DFT results

Mg3HfTi2Ir3Ga3 (Imm2, no. 44)
functional: TM
excess enthalpy over a mechanical mixture of F-43m MgTiIrGa and F-43m MgHfIrGa: 0.261 meV per atom